| Compound | Symmetry | Case | Method | Remark | log10 of the equilibrium concentration of dissolved N in atoms per host atom at 100 °C | log10 of the equilibrium concentration of dissolved N in atoms per host atom at 400 °C | log10 of the equilibrium concentration of dissolved N in atoms per host atom at 800 °C |
|---|---|---|---|---|---|---|---|
| cubic tantalum(IV) carbide (TaC) | Fm3̄m | interstitial N, NH₃ and H₂ partial pressures of 1 bar each, compound formation neglected | RPBE on rescaled r2SCAN geometries | not checked against measurements | -63.4 | -34.5 | -20.9 |